{"compound": "a Si vacancy near the interface of SiO2 on 4H-SiC(1-100)", "system": "1.0 Å into the 4H-SiC from interface 1, at a site bonded to 3 C + 1 O", "method": "TASK", "remark": "one site in one model; the defect moves or rebonds away from this site; includes a wider rearrangement of the stack; the same calculation in HSE06 missed its lab check", "Fermi level above the 4H-SiC VBM at which charge states +2 and +1 have equal formation energy [eV]": 1.22, "Fermi level above the 4H-SiC VBM at which charge states +1 and 0 have equal formation energy [eV]": 0.77, "Fermi level above the 4H-SiC VBM at which charge states 0 and -1 have equal formation energy [eV]": 2.00}